First-principles data

hybrid DFT (HSE06) gives NaLiCa4Sb2O2 [P4/mmm] an electron complexity factor (HSE06) of 1.2, a me* (HSE06, lightest direction) of 0.11 mₑ, a largest principal electron effective mass (HSE06) of 0.40 mₑ, a minimum same-k energy spacing from the lowest conduction band to the next near the conduction band minimum in HSE06 of 1.25 eV, an assured Fermi surface complexity factor for electrons from HSE06 of 1.2 and an assured electron density-of-states effective mass (HSE06) of 0.24 mₑ.